hydroxylated monoclinic HfO2(-111), with 2.3 terminal OH and 2.3 bridging OH per nm², C atom (bonded to H and 2 C; one of 2 alike) of intact adsorbed thiophene, coverage 0.76 per nm² / r2SCAN ΔSCF on r2SCAN+rVV10 geometries (remark: its lab check passed, but had no case like this) / C 1s core ionization energy (relative to the vacuum level of the surface with no adsorbate, calibrated using one experimental peak) 289.95 eV
germanium [Fd-3m], Hf_Ge at the (111) intrinsic stacking fault, in the q = 0 charge state / r2SCAN (VASP) / Q$_{Bader}$(Hf), site nearest the fault plane 1.5 e / distance from Hf on the site closest to the fault plane to its nearest Ge neighbor 2.602 Å / off-site shift Δr(Hf) at the site closest to the fault 0.02 Å / Bader charge of Hf far from the fault 1.5 e / shortest Hf–Ge bond length far from the fault 2.603 Å / off-center displacement of Hf far from the fault 0.01 Å